Computed values

Q: What does HLE17 give for Ir2CuAl4 (R-3m)?
A: The density of electronic states g(E) within roughly 0.2 eV on either side of the Fermi level is 0.297 states/eV per atom.